Calculated properties

Formula & Case & Functional & Remark & Hf 4f7/2 core-level binding energy (CLBE, from the surface's pre-adsorption vacuum level, aligned to one measured peak) [eV] \\
\hline
bare monoclinic-phase HfO$_{2}$ ($\bar{1}$11) substrate & surface Hf atom (bonded to 6 O, and to Cl of the adsorbate; 0.8 Å below the adsorbate-free surface's top heavy atom; one of 4 alike) beside reacted NbCl5 (split into Cl4Nb (on Hf and O) and Cl (on Hf)), at a coverage of 0.76/nm² & HSE06 ΔSCF on r2SCAN+rVV10 geometries & its lab check passed, but had no case like this; its calibration, in a metal, may not carry over; other products may be lower; less sure for a transition metal in a compound & 21.60 \\